Simulation summary

formula, symmetry, theory, remark, lowest zone-center optical phonon frequency (negative if imaginary) [cm^-1]
Hf2Mo3C5, "R-3m, No. 166", PET-MAD-S 1.6 (machine-learned potential), -, 82.03
Co2OTe, "P2_1/m, No. 11", SevenNet-0 (machine-learned potential), doubtful, -74.45